{"compound": "Heusler YAu2In", "method": "vdW-DF-C09", "density of states N(E) averaged over approximately EF ± 0.2 eV [states/eV per atom]": 0.401, "average Fermi velocity [10⁵ m/s]": 8.504}
{"compound": "TiTaSi4", "space_group": "F222, orthorhombic", "method": "PW91", "volume [Å^3/atom]": 14.5}
{"compound": "hcp Rh", "space_group": "P63/mmc, hexagonal", "system": "+2.4% [11-20] uniaxial strain, lateral dimensions fixed", "method": "MEAM (force field)", "E_strained − E_unstrained [meV/atom]": 11.43, "uniaxial stress σ (positive in tension) [GPa]": 10.70}
{"compound": "LaScO3", "space_group": "C2/m, monoclinic", "method": "DFT-r2SCAN", "directionally averaged hole effective mass (harmonic mean) [m₀]": 1.703}